Compound	Space group	Method	Hole mass along the b-axis [m_0]
Na₂PbNiO₄	P2/m	r²SCAN+U	0.75